Computed values

r2SCAN+D3(BJ) run on VWS3Se (space group P3m1), at 2 GPa finished: average volume per atom = 18 A^3/atom
N12 run on Fe₇Ni (space group I4/mmm) finished: average volume per atom = 11 A^3/atom